First-principles data

Compound & Symmetry & Theory & Remark & ΔE$_{mix}$ vs. F$\bar{4}$3m GaP and F$\bar{4}$3m InP [meV atom⁻¹] \\
\hline
ordered In$_{0.75}$Ga$_{0.25}$P & P$\bar{4}$3m & DFT (LDA) & doubtful: it includes the strain energy of another functional's geometry & 16.03 \\